Calculations on PCl3 adsorbed on dried amorphous SiO2, with strained, exposed Si and 1.4 free OH per nm² (1.45 nm² cell, gas at 10 Pa) with transition-state theory on r2SCAN+rVV10 (remark: not checked against measurements; one patch of a glass that a learned potential made; the slab has a lower form) yield a log10 of the equilibrium fractional coverage by the intact molecule, ignoring reactions (250 °C) of -7.1.